DFT results

| Formula | Space group | Case | Method | Remark | Direction-averaged hole mass m_h (harmonic mean) [m0] |
|---|---|---|---|---|---|
| 2H-copper(I) gallium oxide | - | - | r²SCAN | doubtful | 3.608 |
| LuHBr2 | P6_3/mmc, no. 194 | - | r2SCAN+D3(BJ) | - | 1.306 |
| Pd2TeSeS2 | P2_1, no. 4 | periodic 2/2 multilayer | GGA-PBEsol | - | 1.004 |
| Sc2VPO8 | I-4m2 | 1 + 1 superlattice | GGA-PBEsol | - | 5.168 |
| AgAuGeO2 | C2/c, no. 15 | - | WC | - | 0.495 |
| Mg3ZnSeSTe2 | Pm | 2 + 2 superlattice | GGA-PBEsol | - | 0.457 |
| BST 50/50 | Pmm2, no. 25 | periodic 1/1 multilayer | r²SCAN | doubtful | 1.203 |
| K2BiSbS2Te2 | P2_1/m, no. 11 | periodic 2/2 multilayer | HSE | doubtful | 0.881 |
| B4SbAsP2 | Pm, no. 6 | periodic 2/2 multilayer | PBEsol+D3(BJ) | doubtful: the gap is so narrow that the bands may be inverted | 0.340 |
| Pb2Sn2TeSSe2 | Cm, no. 8 | periodic 1/1 multilayer | r2SCAN+rVV10 | doubtful | 0.269 |
| Cs2BaSrSb2 | Pmma, no. 51 | periodic 2/2 multilayer | GGA-PBEsol | - | 1.157 |
| Hg2Mg4S2Te3Se | Cm, no. 8 | - | r²SCAN | - | 0.248 |
| NiPtO4 | P-3m1, no. 164 | periodic 3/3 multilayer | r²SCAN | - | 2.550 |
| Cu2AlGaO4 | P-6m2, no. 187 | periodic 2/2 multilayer | r²SCAN | doubtful: two programs disagree under PBEsol | 3.184 |
| tetragonal barium dioxide | - | - | BEEF-vdW | - | 3.096 |
| AgGa3P2Se2 | P-4m2 | - | r²SCAN | - | 0.301 |